r²SCAN on HSE06 geometries gives C on O's site next to N on O's site in HfO2 (space group Pca21) (charge 0, spin 1/2, on the O site with 4 Hf at a mean 2.18 Å and the O site with 4 Hf at a mean 2.18 Å, about C1 symmetry, nucleus: Hf with 6 O at 2.02 to 2.22 Å and 1 N at 2.41 Å, 3.62 Å from the atom with the most spin) (remark: the electron may be partly the host's own; the isotropic part lacks core polarization) a ¹⁷⁷Hf Fermi contact hyperfine interaction of 34.1 MHz and an axial part (A∥ − A_iso)/2 of the ¹⁷⁷Hf hyperfine tensor of 1.85 MHz.